Simulation summary

Ni2PtTaSi4 (Pm) | DFT (PBEsol) | average nearest-neighbor distance at the 16-coordinate Ta site 3.010 Å